When HfBr$_{4}$ adsorbed on Cl-terminated Si(100)-(2×1) with one Cl per dimer atom (coverage 0.85 per nm², reacted: split into HfClBr3 (with Cl from the surface, unbound) and Br (on Si), 1 Br-Hf bond opened) is calculated with rev-vdW-DF2//r²SCAN+rVV10 (remark: not checked against measurements; other products may be lower), the energy change on reactive adsorption of the gas-phase molecule (negative if exothermic) is -0.38 eV. When HCl adsorbate on the clean (110) surface of molybdenum (coverage 0.89 per nm², reacted: split into Cl (on Mo) and H (on Mo), 1 Cl-H bond opened) is calculated with rev-vdW-DF2 (remark: the same calculation in r2SCAN+rVV10 missed its lab check; other products may be lower), the energy change on reactive adsorption of the gas-phase molecule (negative if exothermic) is -2.85 eV. We ran HSE06-D3//r²SCAN+rVV10 on SiF$_{2}$ on α-cristobalite SiO$_{2}$(101) with 2.4 trimethylsiloxy and 2.4 OH groups per nm² (coverage 0.61 per nm², reacted: SiCH3F2 (with CH3 from the surface, on Si)) (remark: not checked against measurements; one of several forms of this termination; other products may be lower) and found that its energy change on reactive adsorption of the gas-phase molecule (negative if exothermic) is -1.75 eV. We ran ωB97M-V//r²SCAN+rVV10 on CF$_{2}$ on clean monoclinic HfO$_{2}$(001) (coverage 0.95 per nm², reacted: split into CF (on Hf and O) and F (on Hf), 1 C-F bond opened) (remark: not checked against measurements; the surface is metastable, as it has a lower form) and found that its energy change on reactive adsorption of the gas-phase molecule (negative if exothermic) is -4.47 eV. We ran ωB97M-V//r²SCAN+rVV10 on HCl adsorption on AlN(10$\bar{1}$0) bearing Al–NH$_{2}$ and N–H terminations, one per top atom (coverage 1.08 per nm², reacted: split into Cl (unbound) and H (on N), 1 Cl-H bond opened) (remark: not checked against measurements; other products may be lower) and found that its energy change on reactive adsorption of the gas-phase molecule (negative if exothermic) is -1.43 eV. When PCl$_{3}$ adsorbed on the clean anatase TiO$_{2}$(101) surface (coverage 0.86 per nm², reacted: split into PCl2 (on O and Ti) and Cl (on Ti), 1 P-Cl bond opened) is calculated with RPBE-D3//r²SCAN+rVV10 (remark: not checked against measurements; other products may be lower), the energy change on reactive adsorption of the gas-phase molecule (negative if exothermic) is -1.38 eV. We ran RPBE-D3//r²SCAN+rVV10 on B2H6 adsorbed on bare amorphous InGaZnO4 (coverage 0.86 per nm², reacted: split into B2H5 (on O) and H (on O), 1 B-H bond opened) (remark: not checked against measurements; electrons probably enter the slab's conduction band, so it's sensitive to the cell and method; one small patch, and a learned potential made the glass; other products may be lower) and found that its energy change on reactive adsorption of the gas-phase molecule (negative if exothermic) is -1.43 eV. When MeSH adsorbed on bare θ-TaN(0001), ending in Ta (coverage 1.12 per nm², reacted: split into CH3S (on Ta) and H (on Ta), 1 S-H bond opened) is calculated with rev-vdW-DF2 (remark: the same calculation in r2SCAN+rVV10 missed its lab check; the surface is metastable, as it has a lower form; other products may be lower), the energy change on reactive adsorption of the gas-phase molecule (negative if exothermic) is -4.32 eV. When ZrCp(NMe2)3 adsorbed on β-Si3N4(0001) with 6.0 OH and 6.0 NH per nm² (coverage 0.67 per nm², reacted: ZrC11H24N3 (with H from the surface, on O)) is calculated with rev-vdW-DF2//r²SCAN+rVV10 (remark: not checked against measurements; the surface is metastable, as it has a lower form; other products may be lower), the energy change on reactive adsorption of the gas-phase molecule (negative if exothermic) is -1.31 eV. When AlMe3 adsorbed on fluorinated α-Al2O3(0001), with 5.1 terminal F and 5.1 bridging F per nm² (coverage 0.73 per nm², reacted: split into AlC2H6 (on F) and CH3 (on Al), 1 Al-C bond opened) is calculated with r²SCAN+rVV10 (remark: not checked against measurements; counts from the monomer, though the vapour can be largely dimers; other products may be lower), the energy change on reactive adsorption of the gas-phase molecule (negative if exothermic) is -2.41 eV. When ZnMe2 adsorbed on hydroxylated β-Ga2O3(010), with 5.8 terminal OH and 5.8 bridging OH per nm² (coverage 0.73 per nm², reacted: split into ZnCH3 (on O) and CH3 (on Ga), 1 Zn-C bond opened) is calculated with ωB97M-V//r²SCAN+rVV10 (remark: not checked against measurements; other products may be lower), the energy change on reactive adsorption of the gas-phase molecule (negative if exothermic) is -1.39 eV. When SiMe3F adsorbed on bare NiSi(010), in the setting Pnma, whose b is the shortest axis (coverage 0.89 per nm², reacted: split into SiC3H9 (on Si) and F (on Si), 1 Si-F bond opened) is calculated with r²SCAN+rVV10 (remark: not checked against measurements; the thin slab distorts; the surface is metastable, as it has a lower form; other products may be lower), the energy change on reactive adsorption of the gas-phase molecule (negative if exothermic) is -1.58 eV. When NF$_{3}$ on an initially clean (100) surface of Si$_{0.5}$Ge$_{0.5}$ with tilted (buckled) dimers in a p(2×2) arrangement (coverage 0.82 per nm², reacted: split into NF (on Ge and Si), F (on Si) and F (on Ge), 2 F-N bonds opened) is calculated with r²SCAN+rVV10 (remark: this method missed its lab check; one random arrangement of the alloy; other products may be lower), the energy change on reactive adsorption of the gas-phase molecule (negative if exothermic) is -7.80 eV. When SiCl$_{4}$ adsorbate on the clean (0001) surface of ruthenium (coverage 0.99 per nm², reacted: split into SiCl3 (on Ru) and Cl (on Ru), 1 Si-Cl bond opened) is calculated with rev-vdW-DF2 (remark: the same calculation in r2SCAN+rVV10 missed its lab check; other products may be lower), the energy change on reactive adsorption of the gas-phase molecule (negative if exothermic) is -3.04 eV. We ran rev-vdW-DF2 on HBr on clean NiAl(110) (coverage 1.08 per nm², reacted: split into Br (on Al and Ni) and H (on Ni), 1 Br-H bond opened) (remark: the same calculation in r2SCAN+rVV10 missed its lab check; other products may be lower) and found that its energy change on reactive adsorption of the gas-phase molecule (negative if exothermic) is -1.60 eV. We ran vdW-DF2 on Hf(NEtMe)4 adsorbed on TiN(111), with a full layer of O in the places of the next N, and H on one O in three (coverage 0.62 per nm², reacted: HfC12H35N4 (with H3 from the surface, on O)) (remark: not checked against measurements; an idealized termination; other products may be lower) and found that its energy change on reactive adsorption of the gas-phase molecule (negative if exothermic) is -2.46 eV. We ran ωB97M-V//r²SCAN+rVV10 on AlCl₃ adsorbed on the hydroxylated (0001) surface of wurtzite ZnO with 5.6 bridging OH per nm² (coverage 0.92 per nm², reacted: split into AlCl2 (on O and Zn) and Cl (on Zn), 1 Al-Cl bond opened) (remark: not checked against measurements; the slab has an unscreened polarization field; counts from the monomer, though the vapour can be largely dimers; other products may be lower) and found that its energy change on reactive adsorption of the gas-phase molecule (negative if exothermic) is -4.98 eV. We ran vdW-DF2 on Me3Al on the unpassivated IrO$_{2}$(110) surface (coverage 0.83 per nm², reacted: split into AlCH3 (on Ir and O), CH3 (on O) and CH3 (on Ir), 2 Al-C bonds opened) (remark: the same calculation in r2SCAN+rVV10 missed its lab check; the thin slab distorts; counts from the monomer, though the vapour can be largely dimers; other products may be lower) and found that its energy change on reactive adsorption of the gas-phase molecule (negative if exothermic) is -4.67 eV. We ran RPBE-D3//r²SCAN+rVV10 on SiMe3Cl adsorbed on hydroxylated hexagonal La2O3(0001), with 10.0 OH per nm² (coverage 0.83 per nm², reacted: split into SiC3H9 (on O) and Cl (on La), 1 Si-Cl bond opened) (remark: not checked against measurements; one of several forms of this termination; the surface is metastable, as it has a lower form; other products may be lower) and found that its energy change on reactive adsorption of the gas-phase molecule (negative if exothermic) is -2.05 eV. When CF$_{2}$ adsorbed on Cl-terminated Ge(100)-(2×1) with one Cl per dimer atom (coverage 0.78 per nm², reacted: its C on 2 Ge, inserted into a surface bond, and in the surface 1 Ge-Ge bond opened) is calculated with r²SCAN+rVV10 (remark: not checked against measurements; other products may be lower), the energy change on reactive adsorption of the gas-phase molecule (negative if exothermic) is -2.01 eV. When NF$_{3}$ on the clean bixbyite In$_{2}$O$_{3}$(111) surface (coverage 0.56 per nm², reacted: split into NO (with O from the surface, on O) and 3 × F (on In), 3 F-N bonds opened) is calculated with rev-vdW-DF2//r²SCAN+rVV10 (remark: not checked against measurements; other products may be lower), the energy change on reactive adsorption of the gas-phase molecule (negative if exothermic) is -5.80 eV. We ran r²SCAN+rVV10 in VASP on SnI$_{4}$ adsorbate on the clean (111) surface of copper (coverage 1.14 per nm², reacted: split into SnI2 (on Cu) and 2 × I (on Cu), 2 I-Sn bonds opened) (remark: this method missed its lab check) and found that its energy change on reactive adsorption of the gas-phase molecule (negative if exothermic) is -5.37 eV. When CF$_{2}$ on clean Cu$_{2}$O(111) (coverage 0.81 per nm², reacted: split into CF (on Cu and O) and F (on Cu), 1 C-F bond opened) is calculated with ωB97M-V//r²SCAN+rVV10 (remark: not checked against measurements; other products may be lower), the energy change on reactive adsorption of the gas-phase molecule (negative if exothermic) is -3.04 eV. We ran r²SCAN+rVV10 on WCl6 adsorbed on bare CoSi2(111), ending in a Si-Co-Si trilayer (coverage 0.91 per nm², reacted: split into WCl5 (on Co and Si) and Cl (on Si), 1 W-Cl bond opened) (remark: not checked against measurements; other products may be lower) and found that its energy change on reactive adsorption of the gas-phase molecule (negative if exothermic) is -2.90 eV.